First-principles data

Q: What does GGA-PBEsol give for Ba2CoNi3Si4 (space group P-4m2)?
A: The density is 5.59 g/cm³, the energy above competing phases is 89 meV/atom and the states at Fermi level is 0.65 per eV per atom.

Task: estimate the r²SCAN result for tetragonal Ti19N20 (space group I4/m).
Answer: density 5.25 g/cm³, energy above competing phases -1 meV/atom, cohesive energy 6.65 eV/atom and states at Fermi level 0.38 per eV per atom

Q: What does r2SCAN+rVV10 give for monoclinic Bi16Te23 (space group C2/m)?
A: The density is 6.13 g/cm³, the energy above competing phases is 73 meV/atom, the cohesive energy is 2.71 eV/atom and the states at Fermi level is 0.22 per eV per atom.

Task: estimate the r²SCAN result for orthorhombic CaSc4InN3 (space group Cmcm).
Answer: density 4.19 g/cm³, energy above competing phases 104 meV/atom, cohesive energy 5.42 eV/atom and states at Fermi level 0.25 per eV per atom

Q: What does r²SCAN give for MgHf12N6S12 (space group P-31m) (no spin)?
A: The density is 8.23 g/cm³, the cohesive energy is 6.34 eV/atom and the states at Fermi level is 0.376 per eV per atom.

Task: estimate the r²SCAN result for Hf4CuAu3 (space group Pmm2).
Answer: density 15.18 g/cm³, energy above competing phases 123 meV/atom, cohesive energy 5.32 eV/atom and states at Fermi level 0.63 per eV per atom

Q: What does r2SCAN+U give for monoclinic V3O7 (space group P2_1/c)?
A: The density is 2.88 g/cm³ and the energy above competing phases is 5 meV/atom.
Measurements on V3O7 (C2/c) find a density of 3.46 g/cm³ (single crystal, macroscopic density).

Q: What does r2SCAN+rVV10 give for ZnAlAsSe (space group R3m)?
A: The density is 4.54 g/cm³, the energy above competing phases is 0 meV/atom and the cohesive energy is 3.51 eV/atom.